First-principles data

A neutral H interstitial (H_i) in Ti3Cr2Si3 in P63/mcm (32-atom supercell) was studied in DFT-HSE06 (remark: doubtful: the average over energy may be far from the value at the Fermi level itself, and can even change the other way), where its DOS near EF (about ±0.4 eV) equals 0.455 states/eV per atom.